DFT results

Q: What does r2SCAN+D3(BJ) give for a neutral Se-site vacancy (VSe) (site 1 of 3) in TiSn3S5Se3 (space group P1) (24-site supercell) (remark: doubtful: the average over energy may be far from the value at the Fermi level itself, and can even change the other way)?
A: The electronic DOS in a window of about ±0.4 eV centered on the Fermi energy is 0.107 states/eV per atom.